Calculated properties

orthorhombic SrBrCl (Cmmm, #65) by DFT (r2SCAN) (remark: without LO-TO splitting) -> maximum zone-center phonon frequency (no LO-TO splitting) 221 cm^-1
SnSe, two-dimensional structure, both in-plane lattice constants changed by +6% by DFT-PBEsol (remark: without LO-TO splitting) -> maximum zone-center phonon frequency (no LO-TO splitting) 211 cm^-1
K2LiAs (Cmcm) by DFT-PBEsol (remark: without LO-TO splitting) -> maximum zone-center phonon frequency (no LO-TO splitting) 485 cm^-1
cubic WRh₇ (Fm3̄m, #225) by PET-OMat-S (machine-learned potential) (remark: without LO-TO splitting) -> maximum zone-center phonon frequency (no LO-TO splitting) 236 cm^-1
trigonal Cu₂CoAlO₄ (P3̄m1, #164) by CHGNet 0.3.0 (machine-learned potential) (remark: without LO-TO splitting) -> maximum zone-center phonon frequency (no LO-TO splitting) 659 cm^-1
tetragonal Hf₂VIn (P4/mmm, #123) by MACE-MPA-0 (machine-learned potential) (remark: without LO-TO splitting) -> maximum zone-center phonon frequency (no LO-TO splitting) 172 cm^-1
tetragonal NdSBr (P4/nmm, #129) by DFT-PBEsol (remark: without LO-TO splitting) -> maximum zone-center phonon frequency (no LO-TO splitting) 263 cm^-1
rhombohedral NbMoRuCo₃ (R3m, #160) by PET-OMat-S (machine-learned potential) (remark: without LO-TO splitting) -> maximum zone-center phonon frequency (no LO-TO splitting) 356 cm^-1
monoclinic Pb₃Sn₂HgSe₆ (C2/m, #12) by hybrid DFT (HSE06) (remark: without LO-TO splitting) -> maximum zone-center phonon frequency (no LO-TO splitting) 166 cm^-1
orthorhombic Au₂Ag₂Sn₃ (Amm2, #38) by PET-OMat-S (machine-learned potential) (remark: without LO-TO splitting) -> maximum zone-center phonon frequency (no LO-TO splitting) 164 cm^-1
triclinic C₁₀H₁₂N₂O₈S₂ (P1̄, #2), P = 2 GPa by r2SCAN+D3(BJ) (remark: without LO-TO splitting) -> maximum zone-center phonon frequency (no LO-TO splitting) 3302 cm^-1
monoclinic Ir₂Ag₃Cu₂ (C2/m, #12) by MACE-MPA-0 (machine-learned potential) (remark: without LO-TO splitting) -> maximum zone-center phonon frequency (no LO-TO splitting) 176 cm^-1
triclinic C₁₂H₁₂N₂Te₂ (P1̄, #2), P = 4 GPa by r2SCAN+D3(BJ) (remark: without LO-TO splitting) -> maximum zone-center phonon frequency (no LO-TO splitting) 3256 cm^-1
monoclinic Zn₂P₂O₇ (P2₁/c, #14) by PET-OMat-S (machine-learned potential) (remark: without LO-TO splitting) -> maximum zone-center phonon frequency (no LO-TO splitting) 1164 cm^-1
P2S3 (Pnma) by rev-vdW-DF2 (remark: without LO-TO splitting) -> maximum zone-center phonon frequency (no LO-TO splitting) 497 cm^-1
orthorhombic WMoTe₄ (Amm2, #38) by rev-vdW-DF2 (remark: without LO-TO splitting) -> maximum zone-center phonon frequency (no LO-TO splitting) 274 cm^-1
Co3Zn2B2 (Cmmm) by MACE-MPA-0 (machine-learned potential) (remark: without LO-TO splitting) -> maximum zone-center phonon frequency (no LO-TO splitting) 860 cm^-1
Mn14FeSn (Amm2) by SevenNet-0 (machine-learned potential) (remark: without LO-TO splitting) -> maximum zone-center phonon frequency (no LO-TO splitting) 310 cm^-1
cubic Sc₃BiO (Pm3̄m, #221) by vdW-DF2 (remark: without LO-TO splitting) -> maximum zone-center phonon frequency (no LO-TO splitting) 347 cm^-1
monoclinic Sc₄N₂Se₃ (C2/m, #12) by SevenNet-0 (machine-learned potential) (remark: without LO-TO splitting) -> maximum zone-center phonon frequency (no LO-TO splitting) 647 cm^-1
monoclinic Ba₂Au₂HfS₅ (C2/m, #12) by PET-MAD-S 1.6 (machine-learned potential) (remark: without LO-TO splitting) -> maximum zone-center phonon frequency (no LO-TO splitting) 332 cm^-1
Ta2Co3NiSi4 (C222) by DFT-PBEsol (remark: without LO-TO splitting) -> maximum zone-center phonon frequency (no LO-TO splitting) 567 cm^-1
tetragonal LiMnBi (P4/nmm, #129) by DFT-PBEsol (remark: not the ground state; without LO-TO splitting) -> maximum zone-center phonon frequency (no LO-TO splitting) 298 cm^-1
Zr3Fe2Rh (P4/mmm) by SevenNet-l3i5 (machine-learned potential) (remark: without LO-TO splitting) -> maximum zone-center phonon frequency (no LO-TO splitting) 218 cm^-1